First-principles data

Within MS1, La₃CoAl₃Si₂ [P-62m] is found to have a V/N of 21 Å3/atom.

ZrAu₆Al [P4/mmm] was studied in EAM (force field) (remark: doubtful: it relaxed to a cell whose proportions differ from the given one's by over 8%), where its V/N equals 18 Å3/atom.

Within PBEsol, YScCS [P6₃mc] is found to have an electronic density of states near the Fermi level (within about 0.2 eV) of 0.064 states/eV per atom, a Voigt–Reuss–Hill shear modulus of 83.10 GPa, a Young's modulus (Voigt–Reuss–Hill average) of 203.1 GPa, an elastic stiffness constant C11 of 224.8 GPa, an elastic stiffness constant C12 of 72.38 GPa and an elastic stiffness constant C13 of 61.60 GPa.

Mg₃BN₃ (magnesium boron nitride) [P4/mmm] (ε_[001] = -2.4%, uniaxial) was studied in PET-OMat-S (machine-learned potential), where its average κ_L at 300 K equals 13.17 W m-1 K-1, its in-plane (⊥ c) lattice thermal conductivity at 300 K equals 16.36 W m-1 K-1, its κ_L,c(300 K) equals 6.787 W m-1 K-1 and its κ_l,avg (300 K, no isotope scattering) equals 13.57 W m-1 K-1.

Pd₂CuSn [I4/mmm] ((010) in-plane biaxial strain of -3%) was studied in MACE-MPA-0 (machine-learned potential) (remark: without LO-TO splitting), where its top zone-centre optical mode equals 182 cm-1.

Within r2SCAN, Be₃MgCd₂Se₆ [C2] is found to have an electron effective mass of 0.20 m0.

Within r2SCAN, Ba2SrO3 [Immm] (+3% uniaxial strain along [010]) is found to have a V/N of 20 Å3/atom.

Cu₂ZnSiS₄ (copper zinc silicon sulfide) [Pc] ((100) in-plane biaxial strain of +2.4%) was studied in r2SCAN, where its energy difference ΔE with respect to the unstrained lattice equals 8.582 meV atom⁻¹ and its average in-plane stress (σ_xx + σ_yy)/2 (tensile > 0) equals 3.124 GPa.